DFT results

According to mBJ, Pb2ZrTiO6 in P4/mmm (on the lattice of Ba2ZrTiO6) has a calculated band gap of 3.03 eV.